Co1 Mg2 Sn1 [P63/mmc], uniaxially strained by +2% along [11-20] by BLYP => density of states within about 0.2 eV of the Fermi energy 0.585 states/eV per atom
Au1 In1 Sn2 [P4/mmm] by r2SCAN meta-GGA (remark: doubtful) => density of states within about 0.2 eV of the Fermi energy 0.428 states/eV per atom, ⟨vF⟩ 8.482 10⁵ m/s
Ni1 Rh1 Zn2 [P4/mmm] by HSE06 hybrid DFT => bulk elastic modulus 170 GPa
Bi1 Cu1 Sr1 [P-6m2] by PET-OMat-S (machine-learned potential) => elastic tensor component C44 19.18 GPa, polycrystalline Poisson's ratio ν (Hill average) 0.240, longitudinal sound velocity vl (polycrystalline) 3.143 km/s, polycrystalline transverse sound velocity 1.838 km/s, θD from the mean sound velocity 198.7 K
Bi1 La3 O6 [R-3] by vdW-DF-cx => calculated bandgap 2.84 eV
tetragonal GeO2, applied [001]–[110] shear of +4.5% by vdW-DF-C09 => E_strain 7.979 meV atom⁻¹, shear stress 5.883 GPa
Hg2 Pb1 Te4 Zn1 [P-4m2] by HSE06 hybrid DFT => ρ_calc 6.741 g/cc, mean distance to the closest neighbouring atom 2.827 Å, cell length a 4.616 Å, c-axis length 13.69 Å, mean Pb-site bond distance (CN = 4) 3.132 Å
Cu1 Mn1 Zn6 [P4/mmm], -2% (001) biaxial strain by r2SCAN meta-GGA => magnetic moment 0.44 μB/atom
Na1 O3 [P21] by HSE06 hybrid DFT (remark: doubtful: it relaxed to a cell whose proportions differ from the given one's by over 8%) => formation energy -0.31 eV atom⁻¹
Cu2 In1 Rh1 [I-4m2] by DFT (PBEsol) => θD from the mean sound velocity 301.9 K
Al2 Se3 [Cc] by PBE0 => calculated bandgap 3.60 eV [experimental value: band gap 3.1 eV (α, monoclinic)]
Al4 As1 In2 P3 Sb2 [C2] by r2SCAN meta-GGA => cell length a 5.866 Å, b 17.62 Å, c-axis length 5.866 Å, ρ_calc 4.101 g/cc, mean distance to the closest neighbouring atom 2.482 Å, interaxial angle β in the conventional cell 90.46 °
Ca1 Pb2 Sn1 Te4 [P4/mmm], using the SrPb2SnTe4 cell parameters by DD-RSH-CAM => calculated Eg^dir 1.004 eV
Ca1 O4 Sn1 Sr1 [Pmc21] by rigid-ion Morse (force field) => cell volume per atom 14.1 Å³/atom
Ga1 N1 Y3 [Pm-3m] by vdW-DF-cx => cell volume per atom 20.9 Å³/atom
O1 Zn1 [P63mc], (11-20) plane strained biaxially by +1%, remaining dimensions unchanged by GW (G0W0 from r2SCAN) => calculated bandgap 2.15 eV [experimental value: unstrained O1 Zn1 (phase not stated): band gap 3.37 eV (intrinsic O1 Zn1)]
CdI2-type SiS2 by ωB97X => calculated Eg^dir 7.589 eV
Ge1 Ti1 V1 [P4/nmm] by HSE06 hybrid DFT (remark: doubtful: it includes the strain energy of another functional's geometry) => formation energy -0.69 eV atom⁻¹
Fe3 Pb1 Si2 [P-6m2] by AM05 => calculated bandgap 0.00 eV
Hf2 Se4 Te2 Ti1 [P3m1] by r2SCAN meta-GGA => density of states within about 0.2 eV of the Fermi energy 0.217 states/eV per atom
ordered Si0.5Ge0.5 [R3m] by PET-OMAD-S (machine-learned potential) => cell volume per atom 21.2 Å³/atom
ordered CdSiAs0.5Sb1.5 [C2] by r2SCAN+rVV10 => formation energy 0.00 eV atom⁻¹
β-BaZrP2O8 by DFT (PBEsol) => lowest q = 0 optical phonon frequency ν_opt (minus sign if imaginary) -46.76 1/cm
ordered PtS0.75Se1.25 [P3m1] by rev-vdW-DF2 (remark: doubtful: it includes the strain energy of another functional's geometry) => formation energy -0.40 eV atom⁻¹
B2 Co1 Pt1 [Amm2], using the CoNiB2 cell parameters by PBEsol+SOC => calculated bandgap 0.00 eV
B2 S5 Sr2 [P1] by rSCAN => calculated bandgap 3.08 eV
Ba1 Pb1 Te2 [R-3m] by DFT-LDA (remark: without LO-TO splitting) => ω_max(Γ) 107 1/cm
Cl1 I1 Se1 [P1] by DD-RSH-CAM => calculated bandgap 2.35 eV
ordered Be2Zr0.5Ti0.5 [Immm], -1% (001) biaxial strain by HISS => cell volume per atom 12.1 Å³/atom
LaTi2Si2N [I4/mmm] by DFT (PBEsol) => lowest q = 0 optical phonon frequency ν_opt (minus sign if imaginary) 107.3 1/cm, e-ph resistivity at 300 K (I ∥ ab) 97.88 μΩ·cm, ρc (phonon-limited, 300 K) 80.24 μΩ·cm, λep 0.794, electronic mean free path ℓ at 300 K 1.885 nm
LuCuGe [P63/mmc] by r2SCAN meta-GGA => lowest q = 0 optical phonon frequency ν_opt (minus sign if imaginary) -79.63 1/cm
Ca1 Cd1 Mg2 O4 [Cmmm] by DFT (PBEsol) => bulk elastic modulus 140 GPa